Computed values

Q: What does r2SCAN+rVV10 give for ScGaAl2N4 [P-42m]?
A: The harmonic mean of the directional hole effective masses is 2.276 mₑ.

Task: estimate the RPA@r2SCAN result for CsH6IrKRb [#216].
Answer: formation enthalpy -0.37 eV/atom

Q: What does PET-MAD-S 1.6 (machine-learned potential) give for SrN6 (strontium nitride) [#70] (at 2.5 GPa)?
A: The volume per atom is 14.1 Å3/atom.

Q: What does WC give for Li2ScBiTe4 (lithium scandium bismuth telluride) [#10]?
A: The calculated band gap E_g is 1.09 eV.

Task: estimate the MACE-MPA-0 (machine-learned potential) result for CdCu2O3 (cadmium copper oxide) [#59].
Answer: largest normal-mode wavenumber at the simulation cell's Brillouin-zone center 514.4 cm^-1

Task: estimate the rev-vdW-DF2 result for TaWTi2C4 (tantalum tungsten titanium carbide) [#25].
Answer: volume per atom 10.9 Å3/atom

Q: What does rev-vdW-DF2 give for monoclinic AsSi?
A: The volume per atom is 23.0 Å3/atom.

Task: estimate the PET-OMAD-S (machine-learned potential) result for BaCu2AlS4 (barium copper aluminum sulfide) [#121].
Answer: bulk modulus 66 GPa

Q: What does r2SCAN+rVV10 give for Ba2MnO6Te [#225] (remark: not the ground state)?
A: The net magnetic moment μ is 0.50 μB/atom.

Task: estimate the r2SCAN+D3(BJ) result for LuPO4 [P4/nbm].
Answer: direction-averaged optical dielectric constant 3.494, directionally averaged long-wavelength refractive index 1.869 and signed birefringence (n_ε − n_ω) -0.015
As measured, LuPO4 (I41/amd) has a refractive index of 1.675 (at 589 nm, in the basal plane).

Q: What does PBEsol give for Ru4Ni3PdP4 (ruthenium nickel palladium phosphide) [#215] (remark: doubtful)?
A: The electronic density of states near the Fermi level (within about 0.4 eV) is 0.526 states/eV per atom.

Q: What does r2SCAN give for Mg4ZnO5 (magnesium zinc oxide) [#166] (-1.6% (0001) biaxial strain)?
A: The average lattice thermal conductivity at 300 K is 18.06 W/mK, the in-plane (⊥ c) lattice thermal conductivity at 300 K is 23.10 W/mK, the κ_L along the c axis at 300 K is 7.985 W/mK and the lattice thermal conductivity (κ_xx + κ_yy + κ_zz)/3 at 300 K with one isotope per element is 19.39 W/mK.

Task: estimate the HSE06 result for Cd5Mg2STe6 [#160] (+1.2% (0001) biaxial strain) (remark: without LO-TO splitting).
Answer: top zone-centre optical mode 359 cm^-1

Task: estimate the EAM (force field) result for the Au-Pd compound Au6Pd [#123].
Answer: Hill shear modulus 28.89 GPa, polycrystalline Young's modulus (Hill) 81.60 GPa, single-crystal elastic constant C11 174.1 GPa, single-crystal elastic constant C12 151.1 GPa, single-crystal elastic constant C13 141.3 GPa and single-crystal elastic constant C33 179.7 GPa

Task: estimate the SevenNet-l3i5 (machine-learned potential) result for Cd3S4TeZn2 [#44].
Answer: volume per atom 25.2 Å3/atom

Q: What does HSE06 give for RbAu3Si (rubidium gold silicide) [#160] (+1.5% equibiaxial strain in (11-20), other strain components zero)?
A: The calculated band gap E_g is 0.32 eV.